Calculated properties

According to HSE, Y incorporated on the In sublattice in c-In2O3 (24d site, 6-fold O coordination, mean distance 2.19 Å) (remark: a further charge may be stable) has an only thermodynamically stable charge state of 0.00 e. According to r2SCAN+rVV10 with HSE06 band edges, Rh incorporated on the Sb sublattice in alpha-Sb2Te3 (remark: this method missed its lab check) has an only thermodynamically stable charge state of 0.00 e.